First-principles data

Task: estimate the harmonic transition-state theory on r²SCAN+rVV10//rev-vdW-DF2 result for (CH3)2NNH2* dissociation to CH3N(CH2)NH2* + H* on PF3/Mo(110) with 3.6 PF3 species/nm² (supercell area of 1.12 nm²) (remark: the same calculation in rev-vdW-DF2 missed its lab check on clean surfaces' barriers; any barrier to entering the layer is left out; may be too fast, as any rise to the separated fragments isn't counted).
Answer: log₁₀ of the reaction probability per gas-surface collision at 300 °C, without blocking by the layer 0.0